Simulation summary

[optB88-vdW//rev-vdW-DF2] reaction N2H4* → 2 NH2* on Ru(0001) precovered with 1.3 hfac per nm², 1.59 nm² cell, hfac: hexafluoroacetylacetonate (remark: the same calculation in rev-vdW-DF2 missed its lab check on clean surfaces' barriers): activation barrier from the adsorbed reactant = 0.53 eV, reverse activation barrier from the separately adsorbed products = 1.56 eV
[r2SCAN+rVV10//rev-vdW-DF2] the reaction RhCl(CO)2* → Rh(CO)2* + Cl* on Rh(100) (remark: the same calculation in rev-vdW-DF2 missed its lab check; it probably has a faster way to split): activation barrier from the adsorbed reactant = 0.06 eV, energy of the transition state relative to the gas-phase reactant = -4.50 eV
[optB88-vdW//rev-vdW-DF2] the reaction MoO2(acac)2* → MoO(acac)2* + O* on Mo(110) precovered with 9.1 CO per nm², 1.75 nm² cell, acac: acetylacetonate (remark: the same calculation in rev-vdW-DF2 missed its lab check on clean surfaces' barriers; the barrier may be too high, as the path starts above the reactants' lowest state): activation barrier from the adsorbed reactant = 0.64 eV, energy of the transition state relative to the gas-phase reactant = -3.30 eV
[rev-vdW-DF2] reaction Ir(hfac)(CO)2* → Ir(hfac)(CO)* + CO* on Ir(111) precovered with 1.2 hfac per nm², 1.61 nm² cell, hfac: hexafluoroacetylacetonate (remark: this method missed its lab check on clean surfaces' barriers): activation barrier from the adsorbed reactant = 0.38 eV, energy of the transition state relative to the gas-phase reactant = -2.47 eV, energy of the transition state less that on the clean surface, both relative to the gas = 0.06 eV
[RPBE//rev-vdW-DF2] Me-amd(ads) → CH₃NC(CH₃)NCH₂(ads) + H(ads) on RuAl(110) with Al/Ru termination, Me-amd: N,N'-dimethylacetamidinate: activation barrier from the adsorbed reactant = 0.78 eV
[r2SCAN+rVV10//rev-vdW-DF2] reaction Al(acac)* → Al* + acac* on Al/Cu-terminated θ-CuAl2(101), acac: acetylacetonate (remark: the same calculation in rev-vdW-DF2 missed its lab check; DFT didn't follow the whole path): activation barrier from the adsorbed reactant = 0.98 eV